Ge2Sc2Te5 (space group P-3m1), neutral H interstitial, 36-atom cell by r2SCAN → net spin moment of the cell 1 μB, largest spin moment on one atom 0.659 μB